First-principles data

LAK on r2SCAN+rVV10 geometries run on 2H-MoSe2 (P63/mmc) with P on 1% of the Se sites (3.2×10²⁰ cm⁻³), bulk layered crystal, periodic array of neutral dopants, at the undoped r2SCAN+rVV10 lattice, no spin-orbit coupling (remark: not checked against measurements) finished: share of the conduction band edge on P = 0.1 %, spin splitting of the conduction band edge (minority minus majority) = 0.002 eV